{"formula": "orthorhombic GeCl2F2", "sg": "No. 43", "xc": "PBEsol+D3(BJ)", "remark": "doubtful: it includes the strain energy of another functional's geometry", "formation energy [eV per atom]": -1.67}
{"formula": "tetragonal Y2TaNbSi2", "sg": "No. 115", "xc": "r2SCAN", "bulk modulus [GPa]": 110}